r2SCAN+SOC run on RaGa2H6 (space group R3m, rhombohedral) finished: ΔH_f = -0.15 eV/atom
PBEsol+SOC run on Cs2PbH4 (space group I4/mmm, tetragonal) finished: ΔH_f = -0.01 eV/atom
LDA run on Ag2CdGeTe4 (space group I-42m, tetragonal) finished: ΔH_f = -0.01 eV/atom
r2SCAN-L run on HfZrMo4 (space group F-43m, cubic) finished: ΔH_f = -0.15 eV/atom